Compound & Space group & System & Method & Result \\
\hline
CuNiGe3O8 & Cm & - & hybrid DFT (HSE06) & formation energy -1.47 eV atom⁻¹ \\
CSiTa$_{2}$ & P6$_{3}$/mmc & - & DFT (PBEsol) & mean atomic volume 13.5 Å³/atom \\
AgAuHf$_{8}$Rh$_{2}$ & I4/mmm & biaxial ε$_{∥}$ = -2%, (110) plane & PET-MAD-S 1.6 (machine-learned potential) & mean atomic volume 19.2 Å³/atom \\
MoO$_{2}$Sn & C2/m & - & LDA+SOC & magnetic moment 0.00 Bohr magnetons per atom \\